{"compound": "Sr3CaZn2", "space_group": "P4/mmm", "system": "(110) surface, 5.5 Å film", "method": "r2SCAN", "surface energy [J/m²]": 0.49}
{"compound": "MgScZr", "space_group": "#129", "method": "PET-OMat-S (machine-learned potential)", "bulk modulus [GPa]": 54}
{"compound": "SnGe2Si2", "space_group": "#2", "system": "tin-site aluminum, 1 in 6", "method": "PET-MAD-S 1.6 (machine-learned potential)", "substitution energy [eV]": -0.06}
{"compound": "Na3Sr2CaSb2Bi", "space_group": "Amm2", "system": "(010) surface, 13.9 Å film", "method": "PET-OMat-S (machine-learned potential)", "surface energy [J/m²]": 0.53}